Computed values

crystal	symmetry	system	functional	remark	result
MgAl₂Te₄	I-4, no. 82	-	PET-OMat-S (machine-learned potential)	-	VRH shear modulus G 15.70 GPa; polycrystalline Young's modulus (Hill) 39.13 GPa; elastic modulus C11 38.42 GPa; elastic modulus C12 15.76 GPa; elastic modulus C13 20.97 GPa; elastic modulus C33 40.12 GPa
ordered LiAl₀.₅Ga₀.₅I₄	C2, no. 5	-	PBEsol	without LO-TO splitting	highest-frequency Γ mode without LO–TO splitting 338 cm-1
WMo4	R-3m	-	PBEsol	-	cell volume per atom 15.4 Å³ per atom
MoPtAl₂	P4/mmm, no. 123	(001) plane strained biaxially by -3%	HSE06	-	density of states within about 0.2 eV of the Fermi energy 0.271 states/eV per atom; Fermi velocity averaged over the Fermi surface 4.552 10⁵ m/s; energy difference ΔE with respect to the unstrained lattice 31.52 meV atom⁻¹; mean in-plane normal stress in the tension-positive convention -11.52 GPa
FeCo₅Ge₂	I4/mmm, no. 139	-	PBEsol	-	cell volume per atom 11.0 Å³ per atom
SrPdP	I4₁md, no. 109	-	SG4	-	cell volume per atom 21.0 Å³ per atom
high-temperature hexagonal BaAl₂O₄	-	[1-100], [0001] shear strain component = +1.8%	r2SCAN+D3(BJ)-ATM	-	energy difference ΔE with respect to the unstrained lattice 0.483 meV atom⁻¹; shear stress 0.591 GPa
Ge₄P₅N₃	R3, no. 146	-	PBEsol	-	bulk modulus B 91 GPa